Simulation summary

hexagonal lanthanum(III) oxide, N at the O position next to Zr at the La position, charge +1, spin 1/2, on the O site with 6 La at a mean 2.73 Å, about C1 symmetry, nucleus: La with 6 O at 2.35 to 2.72 Å and 1 N at 2.76 Å, 2.76 Å from the atom with the most spin by PBEsol on HSE06 geometries (remark: this charge is never the stable one; the isotropic part lacks core polarization) => ¹³⁹La isotropic hyperfine coupling constant -10.4 MHz, anisotropic ¹³⁹La hyperfine coupling constant b (A∥ = a + 2b) 2.04 MHz